According to DFT-PBEsol, GeMn₂MoO₇ (Cm, monoclinic) (-3% equibiaxial strain in (001), other strain components zero) (remark: doubtful) has an energy relative to the unstrained structure of 21.10 meV per atom.